DFT results

Compound & Case & Theory & Remark & ¹⁷O NMR quadrupolar coupling parameter C_Q [MHz] \\
\hline
a-InGaZnO$_{4}$ at a low density of 5.53 g/cm³ & O atom (bonded to 1 Ga and 3 Zn; 2.33 Å from the defect) at an O vacancy (charge 0; the missing O was bonded to 2 Ga and 3 Zn; nearest metals Zn at 1.7 Å, Ga at 1.7 Å, Ga at 2.3 Å, Zn at 2.4 Å and Zn at 2.5 Å) & LAK on r²SCAN geometries & such values missed their lab check; a learned potential made the glass & -1.89 \\